Simulation summary

r2SCAN gives ordered Si$_{2.5}$Ge$_{0.5}$C$_2$ (Imm2) (-1.5% biaxial strain in the (001) plane) a volume of 11.7 Å³/atom.
vdW-DF gives CuAu-ordered GaAlN2 (P-4m2) (+2% biaxial strain in the (001) plane, other dimensions held) a lowest optical phonon at the zone centre (negative if imaginary) of 244.1 cm⁻¹.
PBEsol gives Ag3SbO3 (R3c) a volume of 14.4 Å³/atom.
HSE06@PBE predicts that Ge3Si3N8 (R3) (+1% uniaxial strain along [0001]) has a theoretical smallest direct gap of 4.356 eV.
PBE predicts that a sheet of BP (remark: without LO-TO splitting) has a highest zone-center phonon frequency of 961 cm-1.
PET-OMat-S (machine-learned potential) gives ordered In$_{0.25}$Al$_{0.75}$N (P3m1) a volume of 11.9 Å³/atom.
PET-OMat-S (machine-learned potential) predicts that LiPbTiH$_6$ (F$\bar{4}$3m) (+2% biaxial strain in the (001) plane) has a volume of 12.0 Å³/atom.
PBEsol predicts that ordered Sn$_{0.5}$Ge$_{0.5}$ (Fmmm) has a density of states within about 0.2 eV of the Fermi level of 0.370 states/eV per atom and a mean Fermi velocity of 9.366 10⁵ m/s.
PET-MAD-S 1.6 (machine-learned potential) gives cooperite (platinum(II) sulfide) (+0.75% biaxial strain in the (001) plane) a lowest optical phonon at the zone centre (negative if imaginary) of 107.0 cm⁻¹.
PET-OMAD-S+D3(BJ) (machine-learned potential) predicts that Si$_2$N$_2$O (disilicon dinitride oxide) (Cmc2$_1$) (-0.5% uniaxial strain along [001]) has an energy relative to the unstrained cell of 0.246 meV/atom and a uniaxial stress, positive in tension of -1.354 GPa.
PBE gives LaBiLu$_2$O$_6$ (P3m1) (at 2.5 GPa) a theoretical band gap of 2.25 eV.
PET-OMat-S (machine-learned potential) predicts that LiPdGa2 (Fm-3m) (at 5 GPa) has a lowest optical phonon at the zone centre (negative if imaginary) of 157.4 cm⁻¹.
Tersoff (force field) predicts that zinc blende Si$_{0.5}$Ge$_{0.5}$ (F$\bar{4}$3m) has a shear modulus (Hill average) of 56.96 GPa, a Young's modulus (Hill average) of 140.1 GPa, an energy relative to the Imm2 structure of 1.27 meV/atom, a Poisson's ratio (Hill average) of 0.230, a Vickers hardness (empirical estimate) of 8.601 GPa and a longitudinal speed of sound in a polycrystal of 6.424 km/s.
HSEsol predicts that ordered PbZr$_{0.5}$Ti$_{0.5}$O$_3$ (I4mm) (+1% biaxial strain in the (100) plane) has a theoretical smallest direct gap of 3.838 eV.
MACE-MPA-0 (machine-learned potential) gives Ba$_2$AlNbO$_6$ (barium aluminum niobate) (P4/mmm) an elastic constant C44 of 107.4 GPa.
HSE06@PBE gives a sheet of CaSn3O4 (on the lattice of PbSn3O4) (remark: doubtful) an electron affinity of 3.33 eV.
LDA gives Sn$_6$S$_5$Se (P$\bar{3}$m1) a lowest optical phonon at the zone centre (negative if imaginary) of 18.06 cm⁻¹.
PBE gives Ba$_2$Hf$_2$N$_3$F$_3$ (P$\bar{4}$m2) a formation energy of -2.29 eV/atom.
PET-OMat-S (machine-learned potential) predicts that MoRuSi (P-62m) has a lowest optical phonon at the zone centre (negative if imaginary) of 91.25 cm⁻¹.
PBE gives BaCd$_2$P$_2$ (P$\bar{3}$m1) (+1% biaxial strain in the (11-20) plane) a strain normal to the (11-20) plane of -0.549 %.
rSCAN predicts that NbWMo (P3m1) (at 4 GPa) has a theoretical band gap of 0.00 eV.
PET-OMat-S (machine-learned potential) predicts that a sheet of Hf3ZrSe7Te (+4.8% biaxial strain in its plane) has an energy relative to the unstrained cell of 40.12 meV/atom and a mean in-plane stress, positive in tension of 2.933 N/m.
mBJ predicts that ordered In$_{0.75}$Al$_{0.25}$N (Pm) (+2% uniaxial strain along [100]) has a mean electron effective mass of 0.17 m_e.
LDA predicts that ordered GaTe$_{0.25}$Se$_{0.5}$S$_{0.25}$ (P3m1) (remark: doubtful: it includes the strain energy of another functional's geometry) has a formation energy of -0.48 eV/atom.